In₄Al₂N₃Sb₃ in P3m1, #156 by DFT-PBEsol -> ΔE_f 0.15 eV/atom
AgScO₂ in I4₁/amd, #141 by DFT-r2SCAN (remark: doubtful: it includes the strain energy of another functional's geometry) -> ΔE_f -2.27 eV/atom